DFT results

| crystal | case | method | remark | result |
|---|---|---|---|---|
| Gd-doped wurtzite GaN with Gd on 25% of cation sites | stress-free, one quasi-random Ga36Gd12N48 cell | r2SCAN+rVV10 | not checked against measurements | stiffened longitudinal acoustic velocity along c 6.32 km/s |
| dissociation of adsorbed CH4 into adsorbed CH3 and H on CH-precovered Rh(111) (4.0 CH per nm²) | 1.01 nm² cell | rev-vdW-DF2 | - | carbon-hydrogen distance in the activated complex (bond being broken) 1.52 Å; absolute value of the transition-state imaginary frequency, frozen slab 875 cm⁻¹; Q_ads^TS (Bader, net) -0.03 e; ZPVE correction to the forward barrier height -0.13 eV |
| Cu adatom (single) on Cu(111), top layer Cu_3Ir in composition | - | transition-state theory on RPBE with r2SCAN+rVV10's prefactor | not checked against measurements; the added element's arrangement is assumed | Γ_hop per path in the easiest direction at 25 °C 6.7e+06 s⁻¹; Γ_hop per path in the easiest direction at 100 °C 8.8e+07 s⁻¹; Γ_hop per path in the easiest direction at 250 °C 1.7e+09 s⁻¹; Γ_hop per path in the easiest direction at 400 °C 8.6e+09 s⁻¹ |
| periclase (magnesium monoxide) | Mg-site Pt | r2SCAN | the spin is unsure | local magnetic moment on the Pt atom in charge state 0, within its PAW sphere 1.32 μB; local magnetic moment on the Pt atom in charge state -1, within its PAW sphere 0.74 μB |